First-principles data

La3Cu2Zn4 (space group C2/m) by GGA-PBEsol → lowest optical phonon at the zone centre (negative if imaginary) 27.42 cm⁻¹
Ba₂O₆SbTa (space group R3̄, rhombohedral), under 6 GPa pressure by GGA-PBEsol → lowest optical phonon at the zone centre (negative if imaginary) 34.65 cm⁻¹